Calculated properties

Task: estimate the G0W0@ωB97X-D3(BJ)//ωB97X-D3(BJ) result for gaseous Co(acac)3 (name: tris(acetylacetonato)cobalt) (remark: not checked against measurements).
Answer: binding energy of occupied level 19, counted from the highest, with levels of like energy grouped 15.0 eV, binding energy of occupied level 20, counted from the highest, with levels of like energy grouped 15.9 eV, binding energy of occupied level 21, counted from the highest, with levels of like energy grouped 16.2 eV, binding energy of occupied level 22, counted from the highest, with levels of like energy grouped 16.4 eV, binding energy of occupied level 23, counted from the highest, with levels of like energy grouped 17.0 eV and binding energy of occupied level 24, counted from the highest, with levels of like energy grouped 18.2 eV